Computed values

Compound, Symmetry, System, Functional, Energy relative to the unstrained structure [meV/atom], Half-trace of the in-plane stress tensor (compression negative) [GPa]
Y6AlC2Pb, P4/mmm, -2% biaxial strain in the (001) plane, PET-OMat-S (machine-learned potential), 12.05, -4.283